First-principles data

DFT-PBEsol predicts that Au4ZrHf(100) in C2/m, No. 12 (13.1 Å film) has an average nearest-neighbor distance of 2.863 Å, a slab thickness between the outermost nuclei of 11.61 Å and a minimum atomic pair distance r_min of 2.819 Å. DFT-r2SCAN predicts that PbTh(11-20) in R-3m, No. 166 (7.0 Å film) has an average nearest-neighbor distance of 3.309 Å, a slab thickness between the outermost nuclei of 4.894 Å and a minimum atomic pair distance r_min of 3.288 Å. DFT-PBE predicts that the (11-20) surface of InGaAlN3 in P3m1 (4.9 Å film) has an average nearest-neighbor distance of 1.902 Å, a slab thickness between the outermost nuclei of 3.704 Å and a minimum atomic pair distance r_min of 1.815 Å. DFT-PBEsol gives rutile TiO2(110) in P4_2/mnm, No. 136 (9.7 Å film) an average nearest-neighbor distance of 1.886 Å, a slab thickness between the outermost nuclei of 8.938 Å and a minimum atomic pair distance r_min of 1.829 Å.